DFT-r2SCAN run on TiSnSe4 (#31), ultrathin sheet, 4 layers finished: work function = 5.98 eV
DFT (LDA) run on TaW (#67), (0 1 0) face, 11.5 Å film finished: work function = 5.05 eV
DFT-r2SCAN run on S-phase MgCuAl2, (0 0 1) face, 10.6 Å film finished: work function = 4.24 eV
DFT-PBEsol run on TiNbC2 (#166), (11-20) face, 7.7 Å film finished: work function = 3.89 eV
DFT-r2SCAN run on V2CN (#123), (1 1 0) face, 10.3 Å film finished: work function = 4.12 eV
DFT-PBEsol run on C14 SrMg2 (#194), (10-10) face, 5.6 Å film finished: work function = 2.77 eV
r²SCAN+rVV10 run on TiMo2 (#69), (0 1 0) face, 11.4 Å film finished: work function = 4.65 eV
DFT-PBEsol run on Zr2CN (#123), (1 1 0) face, 9.2 Å film finished: work function = 3.13 eV
DFT-PBEsol run on CoNi3B2 (#42), (1 1 0) face, 3.6 Å film finished: work function = 4.79 eV
vdW-DF-C09 run on MnGaAlSe4 (#160), ultrathin sheet, 1 layer (remark: doubtful) finished: work function = 3.65 eV
PBE+rVV10L run on ordered Ta0.5Nb0.5, (100)-cut slab, about 10 Å thick ({100} on the underlying cubic axes) finished: work function = 3.79 eV
r²SCAN+D3(BJ) run on TiMoN (#109), (1 1 0) face, 5.9 Å film finished: work function = 3.47 eV